crystal, space group, system, experimental value, functional, remark, result
MgZn2O3, R3, at 5 GPa, -, PBEsol, -, V/N 11.5 Å³/atom
Sn2SiGeO8, "Pm, #6", -, -, SevenNet-l3i5+D3(BJ) (machine-learned potential), -, V/N 10.5 Å³/atom
GeSe, -, two-dimensional (2D) nanosheet, -, PBE, -, ionization energy 4.53 eV
CdZn3S2Te2, "Cmm2, #35", (010) plane strained biaxially by -2%, -, PBE+D3, -, V/N 25.2 Å³/atom
B2NP, "P-4m2, #115", -, -, PBEsol, -, V/N 8.7 Å³/atom
Sn3N4, "P31c, #159", -, "Sn3N4 (γ, spinel, Fd-3m): band gap = 1.6 eV (direct, approximate)", PBE, -, computed lowest direct bandgap 0.366 eV
Cr3P, "I-4, #82", -, -, r²SCAN, "doubtful: the average over energy may be far from the value at the Fermi level itself, and can even change the other way", electronic DOS in a window of about ±0.4 eV centered on the Fermi energy 0.944 states/eV per atom
MgSc2SiO6, "P-6m2, #187", external pressure of 3 GPa, -, PBE, -, computed lowest direct bandgap 2.209 eV
Ba2ZrSnO6, "P4/mmm, #123", -, -, PBEsol, -, V/N 14.4 Å³/atom
Ga2PAs, "P3m1, #156", [0001] axis strained uniaxially by +1.6%, -, LDA, -, average electron effective mass 0.17 mₑ
SnGeSi2O8, "Cmm2, #35", (001) plane strained biaxially by -1%, -, PBEsol, -, computed lowest direct bandgap 2.533 eV
LiAg2Al, Fm-3m, -, -, RPBE, -, electronic DOS in a window of about ±0.2 eV centered on the Fermi energy 0.269 states/eV per atom; mean Fermi speed 12.21 10⁵ m/s
HfSiO4, "C2, #5", -, -, PBEsol, -, average electron effective mass 0.65 mₑ
Hf2ZrS5Se, "P3m1, #156", -, -, r2SCAN+D3(BJ), -, V/N 22.8 Å³/atom
PbAl2TiO6, "I-42m, #121", external pressure of 20 GPa, -, PBE, -, computed band gap 0.67 eV
Ge2Sb2Se5, "P-3m1, #164", -, -, r2SCAN+rVV10, -, average electron effective mass 0.16 mₑ